{"formula": "Al3OF7", "sg": "Cmcm", "xc": "DFT-r2SCAN", "formation energy [eV/atom]": -3.68}
{"formula": "tetragonal MnFe2S4", "sg": "I-42m", "xc": "DFT-r2SCAN", "formation energy [eV/atom]": -0.66}
{"formula": "NaCoTaO4", "sg": "P1", "xc": "r²SCAN+U", "formation energy [eV/atom]": -2.44}
{"formula": "rhombohedral Y2Fe3Ru", "sg": "R-3m", "xc": "DFT-PBEsol", "formation energy [eV/atom]": -0.13}
{"formula": "LaV2Cu2", "sg": "Pmmm", "xc": "DFT-r2SCAN", "formation energy [eV/atom]": -0.01}
{"formula": "monoclinic Y2MgPdO5", "sg": "P21/m", "xc": "DFT-r2SCAN", "formation energy [eV/atom]": -2.83}
{"formula": "YTi4N5", "sg": "C2/m", "xc": "DFT-r2SCAN", "formation energy [eV/atom]": -1.90}
{"formula": "ZnAlSiP3", "sg": "Cm", "xc": "LAK", "formation energy [eV/atom]": -0.51}
{"formula": "trigonal MgCoC", "sg": "P3m1", "xc": "DFT-r2SCAN", "formation energy [eV/atom]": 0.08}
{"formula": "orthorhombic YVCo3", "sg": "Pmmn", "xc": "DFT-r2SCAN", "formation energy [eV/atom]": -0.08}
{"formula": "CoScZrO5", "sg": "Pbca", "xc": "r²SCAN+U", "formation energy [eV/atom]": -3.02}
{"formula": "tetragonal Zn4AsTeSeI", "sg": "I-4", "xc": "SCAN", "formation energy [eV/atom]": -0.47}